First-principles data

Ca2MgNi4Sb3 (P-4m2), neutral Sb vacancy (5-fold site), 30-atom cell, from the pure elements by r2SCAN+rVV10 (remark: doubtful: it includes the strain energy of another functional's geometry) → defect formation energy 3.14 eV
Ta2WMo (Fm-3m), neutral W-on-Ta antisite, 32-atom cell, from the pure elements by rMS-RPBEl (remark: doubtful: it includes the strain energy of another functional's geometry) → defect formation energy 0.04 eV
TiNb2WAl12 (Cmm2), neutral Nb vacancy (site 2 of 2), 48-atom cell, from the pure elements by LDA (remark: doubtful: it includes the strain energy of another functional's geometry) → defect formation energy 2.57 eV
HgSnSe (Cmme), neutral tin vacancy defect (VSn), supercell size: 24 atoms, reference: pure elements by rev-vdW-DF2 → defect formation energy 1.17 eV